formula; space group; case; method; remark; result
trigonal WTiS2Te2; P3m1; -; rVV10; -; density of states at the Fermi energy 0.466 states/eV per atom
hexagonal Ta2NbN3 (tantalum niobium nitride); P-62m; at p = 8 GPa; DFT-PBEsol; -; density of states at the Fermi energy 0.121 states/eV per atom
tetragonal ZrPbS (zirconium lead sulfide); P4/nmm; -; DFT (LDA); doubtful; density of states at the Fermi energy 0.383 states/eV per atom
AuBiO2; P4mm; -; PBE+D3(BJ); -; "density of states at the Fermi energy 0.279 states/eV per atom; Fermi-surface average of v_F 6.224 10⁵ m/s"
trigonal ScBSb2; P3m1; -; DFT-PBE; -; "density of states at the Fermi energy 0.831 states/eV per atom; Fermi-surface average of v_F 2.374 10⁵ m/s"
tetragonal SrCuNiAs2 (strontium copper nickel arsenide); I-4m2; -; DFT (LDA); -; density of states at the Fermi energy 0.384 states/eV per atom
rhombohedral ordered CoGa0.6Al0.4; R-3m; -; DFT (r2SCAN); -; density of states at the Fermi energy 0.457 states/eV per atom
hexagonal InAlSn4O2 (indium aluminum tin oxide); P-6m2; -; DFT-PBEsol; -; density of states at the Fermi energy 0.424 states/eV per atom
tetragonal intermetallic Ti2AgCu; P4mm; -; DFT (LDA); -; "density of states at the Fermi energy 0.612 states/eV per atom; Fermi-surface average of v_F 3.847 10⁵ m/s"
trigonal intermetallic NiZnSn2; P-3m1; under biaxial strain of -3% in the (0001) plane, other dimensions fixed; DFT-PBE; -; "density of states at the Fermi energy 0.393 states/eV per atom; Fermi-surface average of v_F 8.822 10⁵ m/s; average in-plane normal stress (+ tensile, − compressive) -6.312 GPa"
tetragonal intermetallic RuPtGa2; P4/mmm; -; SCAN; -; "density of states at the Fermi energy 0.224 states/eV per atom; Fermi-surface average of v_F 7.907 10⁵ m/s"
hexagonal MoP (molybdenum phosphide); P63/mmc; under biaxial strain of +3% in the (0001) plane, other dimensions fixed; rev-vdW-DF2; -; "density of states at the Fermi energy 0.469 states/eV per atom; Fermi-surface average of v_F 5.471 10⁵ m/s; elastic strain energy 34.52 meV/atom; average in-plane normal stress (+ tensile, − compressive) 11.96 GPa"
orthorhombic HfZrN (hafnium zirconium nitride); Cmmm; (100) biaxial strain, ε = -1.6%; DFT-PBEsol; -; "density of states at the Fermi energy 0.467 states/eV per atom; elastic strain energy 11.44 meV/atom; average in-plane normal stress (+ tensile, − compressive) -7.494 GPa"
trigonal Ta2WC3 (tantalum tungsten carbide); P-3m1; -; DFT (r2SCAN); -; density of states at the Fermi energy 0.384 states/eV per atom
orthorhombic intermetallic Mn2NiSn; Ama2; -; DFT-PBE; -; "density of states at the Fermi energy 0.804 states/eV per atom; spin polarisation in the vicinity of the Fermi level -10.93 %; max. atomic spin moment m_s 2.703 μ_B"
tetragonal Sr2TiRuO6 (strontium titanium ruthenium oxide); I4/m; -; DFT-PBE; doubtful; density of states at the Fermi energy 0.228 states/eV per atom
Ti3NiSi4; Pm; -; DFT-PBE; -; density of states at the Fermi energy 0.481 states/eV per atom
orthorhombic WVS4 (tungsten vanadium sulfide); Cmmm; -; DFT-PBE; -; "density of states at the Fermi energy 0.834 states/eV per atom; spin polarisation in the vicinity of the Fermi level 13.72 %"
hexagonal ordered Ta0.5Nb0.5N; P-6m2; at p = 3 GPa; DFT-PBEsol; -; "density of states at the Fermi energy 0.184 states/eV per atom; Fermi-surface average of v_F 4.722 10⁵ m/s"
NaCl-type CdTe; -; -; DFT (r2SCAN); -; "density of states at the Fermi energy 0.400 states/eV per atom; Fermi-surface average of v_F 4.620 10⁵ m/s; relative energy vs. the wurtzite polymorph 166.6 meV/atom"
trigonal ZnPbSeTe; P3m1; at the lattice parameters of ZnHgSeTe; PW91; -; density of states at the Fermi energy 0.040 states/eV per atom
tetragonal intermetallic NbW; I41/amd; (110) biaxial strain, ε = -3%; DFT-PBE; -; "density of states at the Fermi energy 0.622 states/eV per atom; elastic strain energy 34.39 meV/atom; average in-plane normal stress (+ tensile, − compressive) -11.61 GPa"
Rh; -; -; LAK; -; "density of states at the Fermi energy 1.330 states/eV per atom; Fermi-surface average of v_F 6.022 10⁵ m/s"
WC-type NbN; P-6m2; on the lattice of WN; optB88-vdW; -; density of states at the Fermi energy 0.098 states/eV per atom
monoclinic RuNiGe2 (ruthenium nickel germanide); P21; -; DFT-PBE; -; density of states at the Fermi energy 0.150 states/eV per atom
tetragonal Sr2IrNiO6 (strontium iridium nickel oxide); I4/m; -; DFT-PBE; -; "density of states at the Fermi energy 0.139 states/eV per atom; max. atomic spin moment m_s 1.664 μ_B"
TaNbC; P3m1; +3% biaxial strain in the (11-20) plane; PW91; -; density of states at the Fermi energy 0.229 states/eV per atom
hexagonal MoN (molybdenum nitride); P63/mmc; -; RPBE; -; density of states at the Fermi energy 0.364 states/eV per atom
tetragonal BaNi2As2; I4/mmm; +0.75% biaxial strain in the (001) plane; DFT (LDA); -; "density of states at the Fermi energy 0.732 states/eV per atom; elastic strain energy 0.808 meV/atom; average in-plane normal stress (+ tensile, − compressive) 0.865 GPa"
orthorhombic Nb2SC; Imm2; -; DFT-PBE; -; "density of states at the Fermi energy 0.221 states/eV per atom; Fermi-surface average of v_F 3.254 10⁵ m/s"
face-centered cubic Ru; -; -; DFT-PBEsol; -; "density of states at the Fermi energy 1.067 states/eV per atom; Fermi-surface average of v_F 6.817 10⁵ m/s"
orthorhombic intermetallic AuAgSn2; Imm2; -; DFT (LDA); -; density of states at the Fermi energy 0.333 states/eV per atom